Calculated properties

HSE06 run on monoclinic hafnium oxide, tungsten-on-hafnium substitution, charge -2, spin 1, about C1 symmetry, nucleus: W with 6 O at 2.03 to 2.36 Å, part of the defect and with the most spin (remark: transition-metal guests' couplings missed their lab check; this charge is never the stable one; much of the isotropic part may be the PAW potential's error; the PAW potential made test molecules' isotropic parts too large; the orbital term is left out, and may be large; the isotropic part lacks core polarization; in a test radical the isotropic part was over 25% off the all-electron value) finished: tungsten-183 principal hyperfine parameter of least magnitude = -142 MHz, intermediate-magnitude principal value of A(¹⁸³W) = -162 MHz, ¹⁸³W hyperfine coupling A_zz (principal component with the largest absolute value) = -164 MHz